DFT results

We ran DFT (LDA) on a nanosheet of Ga5InTe6 in Cm (1 layer) and found that its IP is 5.0 eV.
We ran DFT-PBEsol on the (311) facet of calcium chloride (CaCl2) in Fm-3m (10.0 Å film) and found that its IP is 8.0 eV.
We ran DFT-PBEsol on a sheet of PbSO3 and found that its IP is 5.8 eV.
When a sheet of GeSb2SeTe3 in R3m (1 layer) is calculated with rev-vdW-DF2 (remark: doubtful), the IP is 4.6 eV.
When a nanosheet of WSSe in R3m (1 layer) is calculated with HSE06@PBE (remark: doubtful), the IP is 5.2 eV.
When the (010) facet of shcherbinaite (vanadium pentoxide) (11.6 Å film) is calculated with PW91, the IP is 6.4 eV.
When a nanosheet of PbSb2Te4 in R-3m (2 layers) is calculated with DFT (r2SCAN), the IP is 4.8 eV.
As measured, SiO2 (amorphous) has an ionisation energy of 9.4 eV. When the (001) facet of alpha-cristobalite silica (8.8 Å film) is calculated with HSE06@PBE, the IP is 9.5 eV.